First-principles data

r²SCAN gives Cr3Sn in Pm-3n, no. 223 an average DOS within approximately ±0.2 eV of the Fermi level of 0.895 states/eV per atom.

r²SCAN predicts that ruthenium aluminide in P3m1, no. 156 (keeping the AgAl lattice) has an average DOS within approximately ±0.2 eV of the Fermi level of 0.673 states/eV per atom, an average vF of 3.142 10⁵ m/s, a Drude plasma energy ħω_p averaged over directions of 3.577 eV, a free-carrier plasma energy in the ab plane of 3.979 eV, a ħω_p,c of 2.594 eV and a direction-averaged ρλ of 14.33 10⁻¹⁶ Ω m².

r²SCAN predicts that indium monotelluride in Fm-3m, no. 225 ((111) biaxial strain, ε = -1%) has an average DOS within approximately ±0.2 eV of the Fermi level of 0.462 states/eV per atom, an average vF of 9.777 10⁵ m/s and a mean in-plane normal stress in the tension-positive convention of -0.671 GPa.

GGA-PBE predicts that NiAs-type nickel monosulfide has an average DOS within approximately ±0.2 eV of the Fermi level of 0.674 states/eV per atom and an average vF of 3.263 10⁵ m/s.